Simulation summary

compound & symmetry & case & functional & remark & D(E) averaged from about 0.4 eV below to about 0.4 eV above EF [states/eV per atom] & electron spin polarization in an energy window around EF [%] & total magnetization of the cell [μB] & largest local magnetic moment (spin contribution) [μB] \\
\hline
FeCo₁₁ & C2, monoclinic & manganese atom occupying a cobalt lattice site (site 4 of 4), substituted fraction x = 1/33 & GGA-PBEsol & doubtful & 1.128 & -29.67 & 52.36 & 2.499 \\